Task: estimate the DFT-HSE06 result for N on O's site with added F near the interface of amorphous SiO2 on amorphous InGaZnO4 (6.5 Å into the amorphous InGaZnO4 from interface 1) (remark: one site in one model; shallow levels aren't counted; includes a wider rearrangement of the stack; its depth differs with its charge).
Answer: preferred charge state for a Fermi level at the valence band top of amorphous InGaZnO4 6 e and charge state of lowest formation energy at the conduction band minimum of amorphous InGaZnO4 -2 e